MgCdZn$_{2}$O$_{4}$ (Pmm2), under biaxial strain of -3% in the (100) plane, other dimensions fixed by HSE06@PBE -> theoretical minimum direct band gap 2.576 eV
ordered W$_{0.5}$Mo$_{0.5}$O$_{3}$ (P2$_{1}$/m), uniaxial [001] strain of +1.5% by PBE -> theoretical minimum direct band gap 0.173 eV
Pb$_{2}$SiGeN$_{4}$ (P3m1), (0001) plane strained biaxially by +2% by r2SCAN+rVV10 -> theoretical minimum direct band gap 1.837 eV
2H-Si$_{0.5}$Ge$_{0.5}$ by LDA -> theoretical minimum direct band gap 0.373 eV
Pb6SeTe5 (P-3m1), -1% uniaxial strain along [11-20] by r2SCAN -> theoretical minimum direct band gap 0.980 eV
In$_{4}$Te$_{2}$SeS (P3m1) by r2SCAN -> theoretical minimum direct band gap 0.607 eV
zinc-blende InAs by HSE06 -> theoretical minimum direct band gap 0.449 eV [expt.: band gap 0.36 eV (zinc blende)]
LiCoOSe (R3m), external pressure of 1.5 GPa by PBEsol -> theoretical minimum direct band gap 0.610 eV
tetragonal BaTiO$_{3}$ (P4mm) by WC -> theoretical minimum direct band gap 2.207 eV [expt.: smallest direct gap 3.05 eV (298 K, optical absorption)]
ordered Ge$_{0.5}$Si$_{2.5}$N$_{4}$ (I$\bar{4}$), (110) plane strained biaxially by +1% by r2SCAN -> theoretical minimum direct band gap 4.280 eV
Li$_{5}$TaO$_{5}$ (C2/m) by PBEsol -> theoretical minimum direct band gap 3.876 eV
CdZnO2 (P3m1), -2.4% biaxial strain in the (0001) plane by LAK -> theoretical minimum direct band gap 0.546 eV